[HSE06 on r²SCAN geometries] a-Ga-Zn-O (cation ratio Ga:Zn = 1:5), O atom (bonded to 3 Zn; 3.86 Å from the defect) at an O vacancy (charge +2; the missing O was bonded to 4 Zn; nearest metals Zn at 1.9 Å, Zn at 2.4 Å, Zn at 2.7 Å, Zn at 2.8 Å and Ga at 3.1 Å) (remark: such values missed their lab check; a learned potential made the glass; includes a lasting rearrangement of the glass): ¹⁷O quadrupole coupling constant (C_Q) = 5.01 MHz
[scalar-relativistic r²SCAN] isolated neutral Mn–Os diatomic system, lowest state identified, spin-unrestricted SCF: mean-square total spin ⟨S²⟩ at a distance of 0.7 Å = 3.81, mean-square total spin ⟨S²⟩ at a distance of 0.8 Å = 3.80, mean-square total spin ⟨S²⟩ at a distance of 0.9 Å = 3.81, mean-square total spin ⟨S²⟩ at a distance of 1 Å = 3.82, mean-square total spin ⟨S²⟩ at a distance of 1.1 Å = 3.76, mean-square total spin ⟨S²⟩ at a distance of 1.2 Å = 3.76
[ωB97M-V//ωB97X-D3(BJ)] gaseous InH3(PMe3), name: trihydrido(trimethylphosphine)indium (remark: not checked against measurements; the ion is at best metastable; a dipole-bound anion wouldn't show in this basis): adiabatic electron affinity EA_ad (anion fragments into a weakly bound complex) = -0.06 eV
[r²SCAN + Landauer transport] Al-terminated θ-CuAl2(110) / 4 atomic planes of bcc W(110) / Al-terminated θ-CuAl2(110) junction, films in order from the bottom, supercell of 4/11/4 surface cells, strained ≤ 3% to match, close-packed rows of each film at 14° then 14° to those of the film below (remark: this method missed its lab check on sharp joins of pure metals; an idealized interface; may not be converged; a lower structure may exist): specific resistance (resistance × area) = 4.27 fΩ m², mean electron reflectance = 79.1 %, G/A (Landauer) = 0.1854 ×10¹⁵ S/m²